Simulation summary

Task: estimate the r²SCAN+rVV10 shifted to the HSE06 gap result for RbTlAg2Cl4 (I222).
Answer: static refractive index n(0) 1.94, high-frequency dielectric constant 3.75, optical constant n at 589 nm 2.00, birefringence in the long-wavelength limit 0.072, birefringence Δn at 589 nm 0.074 and V-number 21

Task: estimate the r²SCAN result for tetragonal Mg8Au (I4/mmm).
Answer: L* 95, CIE a* 0.00, CIE b* 0.00 and CIE 1976 a,b chroma 1